Simulation summary

r2SCAN+rVV10 predicts that a V_F^0 center (site 3 of 4) in TlInTiF6 (No. 8) (36-atom cell, from the pure elements) (remark: doubtful: it includes the strain energy of another functional's geometry) has a formation energy of 5.16 eV.
rVV10 predicts that a V_Sb^0 center (next to 1 Se and 5 Te) in Sb2SeTe2 (No. 2) (30-atom cell, from the pure elements) has a formation energy of 1.61 eV.
PET-MAD-S 1.6 (machine-learned potential) gives a V_Ba^0 center in BaRh2Zn2 (No. 139) (25-atom cell, from the pure elements) a formation energy of 3.21 eV.
DFT-HSE06 predicts that a Cu_i^0 center in monoclinic barium carbonate (40-atom cell, from the pure elements) has a formation energy of 4.13 eV.
DFT-r2SCAN gives a neutral Al-on-Ti antisite in Ti2Al5 (P-1) (28-atom cell, Al-rich) a formation energy of -0.54 eV.
AM05 gives a neutral Y vacancy in LaYAl2 (Fm-3m) (32-atom cell, from the pure elements) (remark: doubtful: it includes the strain energy of another functional's geometry) a formation energy of 2.64 eV.
DFT-PBEsol predicts that a V_W^0 center in HfWZn4 (No. 216) (24-atom cell, from the pure elements) has a formation energy of 1.37 eV.
PET-OMAD-S (machine-learned potential) predicts that a V_Al^0 center (10-fold site) in CoAl6Ge2 (No. 157) (27-atom cell, from the pure elements) has a formation energy of 1.26 eV.
N12 predicts that a V_Ni^0 center (site 2 of 3) in Ca2Ni3P4 (No. 115) (36-atom cell, from the pure elements) (remark: doubtful: it includes the strain energy of another functional's geometry) has a formation energy of 1.85 eV.
r2SCAN+rVV10 gives a neutral Ga interstitial in BaGa (R-3m) (28-atom cell, Ba-rich) (remark: doubtful) a formation energy of 1.19 eV.
r2SCAN+SOC predicts that a neutral Au interstitial in Zr4Au3In (P4/mmm) (32-atom cell, from the pure elements) (remark: doubtful: it includes the strain energy of another functional's geometry) has a formation energy of 1.48 eV.
DFT-HSE06 predicts that a Mg_i^0 center in MgAl4O7 (No. 15) (48-atom cell, from the pure elements) has a formation energy of 3.54 eV.
SevenNet-0 (machine-learned potential) gives a V_Pd^0 center (next to 6 Ni, 2 Pd and 4 Sn) in Pd3Ni3Sn2 (No. 47) (32-atom cell, from the pure elements) a formation energy of 1.09 eV.
rMS-RPBEl gives a neutral Rh vacancy (4-fold site) in La2Rh3AuGa4 (P-4m2) (30-atom cell, from the pure elements) (remark: doubtful: it includes the strain energy of another functional's geometry) a formation energy of 1.04 eV.
DFT-PBEsol gives a neutral Mg-on-Ga antisite (site 2 of 2) in Mg3Ga2GeO8 (Cm) (28-atom cell, from the pure elements) a formation energy of 0.29 eV.
PET-OMAD-S+D3(BJ) (machine-learned potential) predicts that a V_S^0 center (site 1 of 4) in sulfur (No. 19) (32-atom cell, from the pure elements) has a formation energy of 0.26 eV.
DFT-HSE06 predicts that a neutral Te-on-Se antisite (site 5 of 5) in Cd8S2Se5Te (Cm) (32-atom cell, from the pure elements) has a formation energy of 0.48 eV.
SOGGA gives a neutral Pb vacancy (site 2 of 7) in Pb7S5SeTe (Imm2) (28-atom cell, from the pure elements) (remark: doubtful: it includes the strain energy of another functional's geometry) a formation energy of 2.23 eV.
SevenNet-l3i5 (machine-learned potential) predicts that a V_Te^0 center in MgCd2S2Te (No. 156) (24-atom cell, from the pure elements) has a formation energy of 1.66 eV.
AM05 predicts that a Sc_i^0 center in CsScS2 (No. 166) (28-atom cell, from the pure elements) (remark: doubtful: it includes the strain energy of another functional's geometry) has a formation energy of 1.61 eV.
PET-OMat-S+D3(BJ) (machine-learned potential) gives a neutral Ga-on-As antisite (site 3 of 3) in GaAl5P3As3 (Pm) (24-atom cell, from the pure elements) a formation energy of 2.96 eV.
DFT-r2SCAN predicts that a V_Cu^0 center (site 1 of 2) in La4Cu3S4O4 (No. 42) (30-atom cell, from the pure elements) has a formation energy of 0.97 eV.
MS-PBEl gives a Cu_Al^0 center (site 2 of 3) in IrNiCu2Al4 (No. 35) (32-atom cell, from the pure elements) (remark: doubtful: it includes the strain energy of another functional's geometry) a formation energy of 0.33 eV.
PET-OMAD-S (machine-learned potential) gives a V_Te^0 center (site 4 of 5) in ordered ZnSe0.125Te0.875 (No. 8) (32-atom cell, from the pure elements) a formation energy of 2.94 eV.